- LaIr2Ge [I41/amd]: r2SCAN lanthanum 5d density of states at the Fermi energy per eV per lanthanum atom 0.26, lanthanum 4f density of states at the Fermi energy per eV per lanthanum atom 0.053, iridium 5d density of states at the Fermi energy per eV per iridium atom 0.26, germanium 4s density of states at the Fermi energy per eV per germanium atom 0.045, germanium 4p density of states at the Fermi energy per eV per germanium atom 0.15
- BiMnO<sub>4</sub> [Cmmm]: r2SCAN+U magnetization M 0.0 μB per atom